DFT (r2SCAN) predicts that tetragonal MgIr₃In₂ in P4/mmm has a quadrupole coupling size (In) of 18.7 MHz and a highest NQR line (In) of 3.12 MHz.